Task: estimate the GGA-PBEsol result for SnSi5C6 (P3m1).
Answer: theoretical energy band gap 0.68 eV